First-principles data

CaF6Mn (R-3) by PET-OMat-S+D3(BJ) (machine-learned potential) => stiffness matrix element C44 33.19 GPa, Poisson's ratio ν_H in the Hill approximation 0.153, longitudinal wave velocity of the polycrystalline aggregate 3.747 km s⁻¹, transverse sound velocity v_t of the polycrystalline aggregate 2.399 km s⁻¹, θ_D^el 321.9 K
FeLaO6Ru2 (R3) by PET-OMat-S (machine-learned potential) => stiffness matrix element C44 47.85 GPa, Poisson's ratio ν_H in the Hill approximation 0.381, longitudinal wave velocity of the polycrystalline aggregate 5.747 km s⁻¹, transverse sound velocity v_t of the polycrystalline aggregate 2.524 km s⁻¹, θ_D^el 372.0 K
F6IrK (R-3m) by SevenNet-0 (machine-learned potential) => stiffness matrix element C44 4.65 GPa, Poisson's ratio ν_H in the Hill approximation 0.403, longitudinal wave velocity of the polycrystalline aggregate 2.176 km s⁻¹, transverse sound velocity v_t of the polycrystalline aggregate 0.876 km s⁻¹, θ_D^el 116.9 K
Mo4Nb3Ru2 (P-3m1) by MACE-MPA-0 (machine-learned potential) => stiffness matrix element C44 84.31 GPa, Poisson's ratio ν_H in the Hill approximation 0.372, longitudinal wave velocity of the polycrystalline aggregate 6.165 km s⁻¹, transverse sound velocity v_t of the polycrystalline aggregate 2.779 km s⁻¹, θ_D^el 369.4 K